Calculated properties

According to DFT-r2SCAN, LuKP2S6 (P-1) has an avg. Bader charge (K) of 0.84 e, an avg. Bader charge (Lu) of 2.02 e, an avg. Bader charge (P) of 1.36 e and an avg. Bader charge (S) of -0.93 e.